DFT results

crystal; symmetry; system; functional; remark; result
amorphous oxide with a metal composition of In:Ga:Zn = 1:2:1; -; "O atom (neighbours Ga at 1.81 Å (which has 4 O), In at 2.07 Å (4 O), In at 2.42 Å (6 O); 2.03 Å from the defect) at an O vacancy (charge +2; the missing O was bonded to 1 In and 2 Ga; nearest metals Ga at 2.0 Å, In at 2.4 Å, Ga at 3.0 Å, Ga at 3.1 Å and Ga at 3.2 Å)"; HSE06 ΔSCF on r2SCAN geometries; "not checked against measurements; a learned potential made the glass; without the cell's charged background, about 0.2 eV higher per unit of positive charge"; core-level O 1s binding-energy shift (relative to its element's mean in the defect-free film) -0.30 eV
α-cristobalite SiO2(101) surface with 4.9 single silanol groups per nm²; -; "O atom (in C8H24GeO2SbSi2; bonded to C and Ge; accepting an H bond from O; one of 2 alike) of the adsorbed product of the step O-Ge(OMe)3* + Sb(SiMe3)3 → O-Ge(OMe)2(Sb(SiMe3)2)* + SiMe3(OMe) (earlier: Ge(OMe)4 binds at O-H and loses OMe as MeOH), adsorption density 0.61 nm⁻²"; HSE06 ΔSCF on r2SCAN+rVV10 geometries; "not checked against measurements; the product may have lower forms; less sure, as electrons probably drifted into a level that the hole pulls down"; core-level O 1s binding-energy shift (relative to O bonded to C and Ge in gaseous Ge(OMe)4) -0.27 eV
Si(001)/SiO2/Hf0.5Zr0.5O2 stack; -; "O atom (bonded to 2 Si at 1.63 Å with an angle of 167°; 4.5 Å from the defect's centre; 0.1 Å into the Si from the Si/SiO2 interface at the channel's lower face) at an O vacancy (charge 0; 1.7 Å into the amorphous SiO2 from the SiO2/Hf0.5Zr0.5O2 interface nearest the channel's lower face) in a stack"; HSE06 ΔSCF; "atoms' shifts narrowly missed their lab check; one small model of the interface"; core-level O 1s binding-energy shift (relative to the same atom without the defect) -0.03 eV
a-HfO2 on a-Al2O3; -; "O atom (bonded to 3 Al at 1.79 to 1.91 Å; 2.5 Å from the defect's centre; 2.8 Å into the amorphous Al2O3 from the interface) at an O vacancy (charge 0; 3.1 Å into the amorphous Al2O3 from the interface) in a stack"; r2SCAN ΔSCF on HSE06 geometries; "atoms' shifts narrowly missed their lab check; one small model of the interface"; core-level O 1s binding-energy shift (relative to the same atom without the defect) 0.07 eV
amorphous Si3N4 bearing 4.3 NH2 groups and 4.3 NH groups per square nanometer; -; "O atom (in a molecule with no bond to the surface; bonded to H and C; donating an H bond to N) of intact adsorbed iPrOH, adsorption density 0.86 nm⁻²"; HSE06 ΔSCF on r2SCAN+rVV10 geometries; "not checked against measurements; one small patch, and a learned potential made the glass; the surface is metastable, as it has a lower form"; core-level O 1s binding-energy shift (relative to O bonded to H and C in gaseous iPrOH) -2.30 eV
Si4O5N2 layer on the (001) surface of silicon; -; "O atom (bonded to 2 Si at 1.62 to 1.63 Å with an angle of 151°; 2.3 Å from the defect's centre; 0.3 Å into the amorphous Si4O5N2 from the interface) at interstitial H (charge +1; 1.3 Å into the Si from the interface) in a stack"; r2SCAN ΔSCF on HSE06 geometries; "atoms' shifts narrowly missed their lab check; one small model of the interface"; core-level O 1s binding-energy shift (relative to the mean line inside the amorphous Si4O5N2 without the defect) -0.13 eV
a-Al2O3 on a-InGaZnO4; -; "O atom (bonded to 1 H at 0.98 Å, 1 Zn at 1.96 Å and 1 Ga at 1.99 Å; bonded to the added H; 1.7 Å into the amorphous InGaZnO4 from the interface) at Cu on Ga's site with added H (charge 0; spin moment 1 μB; 1.5 Å into the amorphous InGaZnO4 from the interface) in a stack"; HSE06 ΔSCF; "atoms' shifts narrowly missed their lab check; one small model of the interface; the mean of any spin-split line; includes a wider rearrangement of the stack"; core-level O 1s binding-energy shift (relative to the mean line inside the amorphous InGaZnO4 without the defect) 1.51 eV
Mo(110)/a-Al2O3/Mo(110) MIM structure with 6.2 added oxygen atoms per nm²; -; "O atom (bonded to 1 Al at 1.78 Å, 2 Mo at 2.02 to 2.15 Å and 1 La at 2.35 Å; bonded to the added La; 1.4 Å outside the electrode's outer plane) at La on Mo's site (0.6 Å outside the electrode's outer plane) in a stack"; r2SCAN ΔSCF; "atoms' shifts narrowly missed their lab check; one small model of the interface; the stack has a lower, rebuilt form; the shift's zero is unsure by a few tenths of an eV"; core-level O 1s binding-energy shift (relative to the mean line 3 to 5.5 Å from the metal in the amorphous Al2O3 without the defect) -1.19 eV
amorphous In-Zn oxide (In:Zn = 5:1); -; O atom (neighbours Zn at 1.91 Å (which has 4 O), Zn at 1.94 Å (5 O), In at 2.07 Å (5 O), In at 2.34 Å (6 O)), defect-free, quenched sample 5; LAK ΔSCF on r2SCAN geometries; "not checked against measurements; a learned potential made the glass"; core-level O 1s binding-energy shift (relative to its element's mean in the defect-free film) 0.08 eV
amorphous InGaZnO4 (cooled at 3 K/ps); -; "O atom (neighbours Ga at 1.82 Å (which has 4 O), Ga at 1.88 Å (4 O), In at 2.22 Å (6 O); 1.54 Å from the defect) at an O vacancy with one H 4.4 Å away (charge +1; as H on metal; the missing O was bonded to 2 Ga and 1 Zn; the metals nearest to the vacant site are Ga at 1.8 Å, Ga at 2.0 Å, Zn at 2.7 Å, Zn at 2.9 Å and Zn at 3.2 Å)"; HSE06 ΔSCF on r2SCAN geometries; "not checked against measurements; a learned potential made the glass; without the cell's charged background, about 0.2 eV higher per unit of positive charge"; core-level O 1s binding-energy shift (relative to its element's mean in the defect-free film) 0.62 eV
hexagonal lanthanum sesquioxide; P-3m1, No. 164; oxygen interstitial next to an yttrium atom occupying a lanthanum lattice site (O_i–Y_La), charge 0, on the O site with 6 La at 2.73 Å, atom: O with 1 O at 1.46 Å, 1 Y at 2.32 Å and 3 La at 2.49 to 3.12 Å, part of the defect; HSE06 ΔSCF on r2SCAN geometries; such values missed their lab check; core-level O 1s binding-energy shift (relative to the mean over O's sites in the perfect crystal) 2.89 eV
m-HfO2(001) between two Ti3AlC(001) contacts; -; "O atom (bonded to 1 Si at 1.67 Å and 2 Hf at 2.13 to 2.24 Å; bonded to the added Si; 4.4 Å into the monoclinic HfO2(001) from the electrode's outer plane) at Si on Hf's site (2.9 Å into the monoclinic HfO2(001) from the electrode's outer plane) in a stack"; LAK ΔSCF on r2SCAN geometries; "atoms' shifts narrowly missed their lab check; one small model of the interface; the stack's own moments are left out"; core-level O 1s binding-energy shift (relative to the same atom without the defect) 1.24 eV